First-principles data

Calculations on bismuth nickel manganese oxide (Bi2NiMnO6) [P21/c, monoclinic] with DFT-r2SCAN yield a calculated band gap of 1.2 eV.
Calculations on CsCdAuS2 [Cmme, orthorhombic] with DFT-HSE06 yield a calculated smallest direct gap of 3.32 eV.
With DFT-r2SCAN, we obtain for Ti3NbP3 [Pm-3m, cubic] a D_calc of 4.55 g cm⁻³, a cohesion energy of 5.10 eV per atom and an electronic density of states at the Fermi level N(EF) of 0.80 per eV per atom.
With DFT-r2SCAN, we obtain for anti-CdI2-type ditantalum carbide an area-weighted mean surface energy from the Wulff construction of 2.85 J/m2, a surface area fraction of the dominant form on the equilibrium crystal shape of 75 %, a Wulff shape flatness of 1, an elongation of the equilibrium crystal shape of 1.01, a degree of sphericity of the equilibrium crystal habit of 0.88 and a formation energy ΔEf for a 5 nm crystallite of -0.363 eV per atom.
Calculations on CsMo6Te7 [R-3, rhombohedral] with DFT-r2SCAN yield a D_calc of 6.57 g cm⁻³, a signed distance to the hull of all other phases (positive above) of -1 meV per atom, a cohesion energy of 4.07 eV per atom and an electronic density of states at the Fermi level N(EF) of 0.31 per eV per atom.
With DFT-r2SCAN, we obtain for AgCuHgGeTe4 [I-4, tetragonal] a D_calc of 6.52 g cm⁻³ and a signed distance to the hull of all other phases (positive above) of -1 meV per atom.
With r2SCAN+rVV10, we obtain for the (11-3) surface of Pb5Bi4 [C2/m] a workfunction of 3.9 eV.
Calculations on CdInSbTe [Pmn21] with r2SCAN+rVV10 yield a D_calc of 5.71 g cm⁻³, a signed distance to the hull of all other phases (positive above) of 15 meV per atom and a cohesion energy of 2.66 eV per atom.
Calculations on Sc4InN3 (10-12) [P63/mmc, hexagonal] with r2SCAN+rVV10 yield an E_surf of 1.9 J/m2.
Calculations on SrNiTeO6 [P312, trigonal] with DFT-r2SCAN yield a K0 of 112 GPa.
Calculations on MgTiN2 [R-3m, rhombohedral] with DFT-HSE06 yield a Nv*K* for holes (HSE06) of 1.8, a smallest principal hole effective mass (HSE06) of 0.37 m₀, a largest principal hole effective mass (HSE06) of 2.14 m₀, a HSE06 minimum direct VB1–VB2 splitting near the VBM of 0.02 eV, an assured HSE06 complexity factor for holes of 1.8 and an assured hole density-of-states effective mass (HSE06) of 0.77 m₀.
Calculations on Ra5YO6 [C2/m, monoclinic] with DFT-r2SCAN yield a K0 of 70 GPa.
With vdW-DF-cx, we obtain for Hf8SnTe7Se32 [C2/m] a V/N of 26 Å3/atom.
With r2SCANh, we obtain for VAl35As18P18 [Pm, monoclinic] a V/N of 22 Å3/atom.
With r2SCAN+rVV10, we obtain for Cu2HgSiTe3S [Cm, monoclinic] a net spin moment of 0.0 μB/atom.
Calculations on Rb4ZrSe4 [P42/nmc, tetragonal] with DFT-HSE06 yield a calculated smallest direct gap of 3.66 eV.